Calculated properties

Calculations on a neutral Br-on-As antisite defect in As1 Br3 Sr3 (Pm-3m) (supercell of 28 atoms) with r²SCAN yield a theoretical maximum gap around the Fermi energy of 2.117 eV and a theoretical electronic gap between occupied and empty levels of 0.000 eV.
In the lab, Cu (Fm-3m) shows a mean surface energy of 1.65 J/m² (solid-vapor). Calculations on Cu(110) surface (6.3 Å thick film) with PBE yield a specific surface energy of 1.90 J/m2.
With SevenNet-0 (machine-learned potential), we obtain for Al1 Ga5 Sb6 (Pm) a cell volume per atom of 30.1 Å^3/atom.
Calculations on Co2 Pd1(11-20) surface (P-3m1) (3.8 Å thick film) with PBE yield a theoretical band-gap energy of 0.00 eV.
With PBEsol, we obtain for Zr2TiPtSi4 (Pm) (remark: doubtful: the average over energy may be far from the value at the Fermi level itself, and can even change the other way) a mean density of states in a window of roughly ±0.4 eV centred on E_F of 0.512 states/eV per atom.
With r²SCAN, we obtain for neutral interstitial H in ReO3-type WO3 (W-rich limit, 32-atom supercell) (remark: doubtful) an E_form of 2.34 eV.
With r²SCAN, we obtain for As substituting for S in a sheet of Cu2WS4 (12.5% As) (remark: doubtful) an IP of 5.64 eV.
Calculations on W(311) surface (3.8 Å thick film) with PBE yield a mean nearest-neighbour distance of 2.458 angstrom, a slab thickness between the outermost nuclei of 2.872 angstrom and a minimum atomic pair distance r_min of 2.377 angstrom.